CaMgAu4In2 in R-3m, (11-20) surface, 9.5 Å film / r2SCAN / E_surf: 0.75 J/m2
Hf3Co2Au3 in P-62m, (10-10) surface, 18.0 Å film / N12 (remark: doubtful: it includes the strain energy of another functional's geometry) / E_surf: 2.40 J/m2